[r²SCAN on HSE06 geometries] diamond cubic Si [Fd-3m], N on Si's site next to Zn on Si's site, charge 0, spin 1/2, about Cs symmetry, nucleus: Si with 3 Si at 2.32 to 2.36 Å and 1 Zn at 2.48 Å, with the most spin, mean of 2 alike: local spin population from Voronoi analysis = 0.145 electrons
[DD-PBE0 on HSE06 geometries] monoclinic HfO₂, Au incorporated on the Hf sublattice (AuHf), charge 0, spin 1/2, about C1 symmetry, nucleus: Hf with 7 O at 2.04 to 2.25 Å, 3.49 Å from the atom with the most spin (remark: this charge is never the stable one): local spin population from Voronoi analysis = -0.001 electrons
[DFT-HSE06] 4H-SiC, O–Cl complex (Oᵢ–Cl_C), 4H polytype, charge 0, spin 1/2, on the quasi-cubic site of C, about Cs symmetry, nucleus: Si with 4 C at 1.87 to 1.89 Å, 4.83 Å from the atom with the most spin, mean of 2 alike: local spin population from Voronoi analysis = 0.009 electrons, s-orbital spin population in the atom's PAW sphere = 0.003 electrons, site-projected net spin of p character (PAW sphere) = 0.004 electrons